Simulation summary

compound; symmetry; case; method; result
V4Pd5Pt3; C2; +4.5% biaxial strain in the (001) plane; DFT (PBEsol); mean atomic volume 15 Å3/atom
LiGa3As2Se2; P-4m2; -; r2SCAN meta-GGA; K0 52 GPa
LaAu2CdGa2; P-3m1; -1.5% uniaxial strain along [0001]; DFT (PBEsol); mean atomic volume 20 Å3/atom
GaIn3P2Sb2; Amm2; -; PET-OMAD-S (machine-learned potential); wavenumber of the lowest-lying optical phonon at the Brillouin zone centre (negative if imaginary) 33.43 cm^-1